Compound  Symmetry  Theory  Result
K4CdZnGe2  #12  r2SCAN meta-GGA  electron effective mass me* at 6° from the (001) normal 0.37 m_0; electron effective mass me* along the b direction 0.70 m_0; me* at 6° from a 1.5 m_0
Tb3NTe3  #14  r2SCAN+rVV10  electron effective mass mn* (density of states) 1.6 m_0; CB effective density of states at 300 K 4.9e+19 cm⁻³; CB1–CB2 separation 0.09 eV; hole effective mass 0.45 m_0; hole DOS mass mdh 0.52 m_0; hole effective density of states (Nv) at 300 K 9.5e+18 cm⁻³
Na2CaZrSi2O7F2  P21/c  HSE06 hybrid DFT  calculated Eg 6.74 eV
Ba3Pt4Al4  #63  r2SCAN meta-GGA  closest Pt–Al contact distance 2.49 Å; closest Ba–Pt contact distance 3.33 Å